Simulation summary

TiO₂ with an amorphous structure (over 5 realizations of a 108-atom cell) was studied in r²SCAN+rVV10 (remark: a learned potential made the glass), where its density equals 3.84 g/cm³.